First-principles data

We ran RPBE//rev-vdW-DF2 on the Si-transfer step from adsorbed SiCH3 to the Cu(111) surface, SiCH3* → CH3* + Si* (remark: not checked against measurements) and found that its ΔrE for separately adsorbed species is 1.45 eV.
We ran RPBE//rev-vdW-DF2 on cyclo[C(CH2CH3)CH2CH2CH2CH2CH]* → cyclo[C(CH2CH3)CH2CH2CH2CHCH]* + H* on Ru(10-11) (remark: not checked against measurements) and found that its ΔrE for separately adsorbed species is -0.52 eV.
When the reaction HF* → F* + H* on Mo(111) is calculated with RPBE//rev-vdW-DF2 (remark: not checked against measurements), the ΔrE for separately adsorbed species is -1.55 eV.
When H transfer from adsorbed cyclo[C(CH3)(SiH)CHCHCHCH] to the Si-terminated PtSi(011) surface (indexed with b < a < c) to form adsorbed cyclo[C(CH3)(Si)CHCHCHCH] is calculated with optB88-vdW//rev-vdW-DF2 (remark: not checked against measurements), the ΔrE for separately adsorbed species is -0.24 eV.
When the reaction [C5H7O2]* + Ru(EtCp)2 → EtCp* + [C5H7O2]Ru(EtCp)* (Ru(EtCp)2 = bis(ethylcyclopentadienyl)ruthenium) at a full inhibitor layer of acetylacetone (enol) (bound by Hacac + OH* → C5H7O2* + H2O; 3.1 per nm²), less one molecule per cell, on amorphous Ta2O5 with 4.7 OH per nm² (1.27 nm² cell) is calculated with optB88-vdW//r²SCAN+rVV10 (remark: not checked against measurements; one patch of a glass that a learned potential made; the slab has a lower form), the reaction energy from the separated reactants to the adsorbed products is 1.50 eV.
We ran HSE06-D3(BJ)//r²SCAN+rVV10 on the reaction O-H* + HfCp2Cl2 → O-Hf(C5H5)Cl2* + CpH (HfCp2Cl2 = dichlorobis(cyclopentadienyl)hafnium) on non-crystalline Al2O3 with 7.2 surface OH groups per square nanometer (surface cell area 1.11 nm²) (remark: not checked against measurements; one patch of a glass that a learned potential made; the slab has a lower form) and found that its reaction energy from the separated reactants to the adsorbed products is -1.56 eV, its energy of the separated products relative to the separated reactants is -0.92 eV and its product desorption energy is 0.64 eV.
We ran r²SCAN+rVV10//rev-vdW-DF2 on bond scission in adsorbed CH2NCH yielding CH2NC* + H* on the Ni/Si termination of NiSi(010) (Miller indices for b < a < c) (remark: not checked against measurements) and found that its ΔrE for separately adsorbed species is 0.31 eV.
We ran RPBE//rev-vdW-DF2 on the H-transfer step from adsorbed CH3CCHC to the Co(0001) surface, CH3CCHC* → CH2CCHC* + H* (remark: not checked against measurements) and found that its ΔrE for separately adsorbed species is 0.14 eV.
We ran optB88-vdW//rev-vdW-DF2 on splitting of chemisorbed SiF2I into adsorbed SiF2 and an iodine adatom on Si-terminated TaSi2(10-12) (remark: not checked against measurements; the surface itself rearranges) and found that its ΔrE for separately adsorbed species is -0.28 eV.
When the reaction [C2H6N]* + HfCp(OMe)3 → OMe* + [C2H6N]Hf(C5H5)(OMe)2 (HfCp(OMe)3 = (cyclopentadienyl)trimethoxohafnium) at a full inhibitor layer of bis(dimethylamino)dimethylsilane (bound by SiMe2(NMe2)2 → SiC4H12N* + C2H6N*; 1.3 per nm²) on bare W(110) (1.48 nm² cell) is calculated with optB88-vdW//r²SCAN+rVV10 (remark: not checked against measurements), the energy of the separated products relative to the separated reactants is 0.25 eV.
When MoO2Br2_ads + H_ads → MoO2Br_ads + HBr_ads on Mo2N(001) (β phase, Mo/N-terminated) is calculated with rev-vdW-DF2 (remark: this method puts whole depositions too far uphill), the ΔrE for separately adsorbed species is 2.31 eV.
When the reaction [C2H3O2]* + Ru(chd)(CO)3 → [C2H3O2]Ru(chd)(CO)2* + CO (Ru(chd)(CO)3 = tricarbonyl(1,3-cyclohexadiene)ruthenium) at a full inhibitor layer of acetic acid (bound by AcOH + OH* → C2H3O2* + H2O; 0.7 per nm²) on SiOCH model surface of methylated a-SiO2 (2.8 Si-CH3/nm², 1.4 OH/nm²) (surface cell area 1.45 nm²) is calculated with r²SCAN+rVV10 (remark: not checked against measurements; one patch of a glass that a learned potential made; the slab may have a lower form), the reaction energy from the separated reactants to the adsorbed products is 1.08 eV and the energy of the separated products relative to the separated reactants is 1.19 eV.